Formula  System  Theory  Remark  ΔG$_{r}$ (T = 25 °C, p$_{i}$ = 1 bar for every gas) [eV]  ΔG$_{r}$ (T = 400 °C, p$_{i}$ = 1 bar for every gas) [eV]  ΔG$_{r}$ (T = 900 °C, p$_{i}$ = 1 bar for every gas) [eV]
borosilicate glass with an atomic ratio B:Si = 4:15 (modeled as Si$_{30}$B$_{8}$O$_{72}$)  reaction B-O + H2 → B-H + H-O of one molecule with one B-O bond, one typical scissile bond of 1.36 Å, first coordination shell of the attacked B: 3 O, of the leaving O: 1 B and 1 Si subtending 125°  r²SCAN+rVV10  this method missed its lab check on reaction energies; the glass is a bond-switching model; the attacked bond doesn't fully break  1.48  1.97  2.63
amorphous AlN  reaction Al-N + H2S → Al-SH + H-N of one molecule with one Al-N bond, at one 1.84 Å bond picked for a low transition state, with the attacked Al bonded to 4 N, and the leaving N to 4 Al at angles of 87°, 119° and 125° to the bond  r²SCAN+rVV10  this method missed its lab check on reaction energies; a learned potential made the glass; other bonds change too; the search is unsure in glasses with a metal; the attacked bond doesn't fully break  1.29  1.99  2.89